First-principles data

Crystal  Space group  Case  Method  Remark  Result
ScCu4Al  F-43m  neutral Sc-on-Cu antisite, 24-atom cell, from the pure elements  optB88-vdW  doubtful: it includes the strain energy of another functional's geometry  ΔEf 1.55 eV
ZnTe (zinc telluride)  F-43m  Pd substituting for Zn, sublattice concentration 1/16  r²SCAN+rVV10  doubtful: the moment doesn't fit the electron count, so bands are partly filled on this k-mesh  cell spin magnetic moment 0.889 Bohr magnetons; largest atomic spin magnetic moment 0.329 Bohr magnetons
MgAg2Cu  I4/mmm  (100) surface, 4.0 Å film  DFT (r2SCAN)  doubtful  vacuum work function 3.90 eV
CuH3NCl  I213  neutral N-on-Cl antisite, 48-atom cell  DFT-PBEsol  -  calculated largest eigenvalue gap in the neighborhood of the Fermi level 1.490 eV; calculated E_LUMO − E_HOMO 0.441 eV